Crystal; Symmetry; Method; Result
Sc2Rh4GaAl; P4/mmm; r²SCAN; "absorption cross section per unit volume of a small sphere in water from 400 to 700 nm 16 μm²/μm³; absorption cross section per unit volume of a small sphere in water from 700 to 1350 nm 4.9 μm²/μm³"
MgAg4Au5; P4/mmm; r²SCAN; "electron occupation of the 4d subshell per silver atom 9.9; centre of gravity of the occupied Ag 4d states with respect to the Fermi energy -4.66 eV; electron occupation of the 5d subshell per gold atom 9.8; centre of gravity of the occupied Au 5d states with respect to the Fermi energy -4.45 eV"